DFT results

orthorhombic Al1 In3 N3 Sb1 in Pmm2, #25 by MS2 (remark: doubtful: it includes the strain energy of another functional's geometry) => formation energy from the elements 0.04 eV per atom
orthorhombic C1 Cu1 La2 in Immm, #71, at the lattice parameters of La₂RuC by PBEsol => electron-phonon coupling strength λ 0.434, electronic mean free path ℓ at 300 K 5.252 nm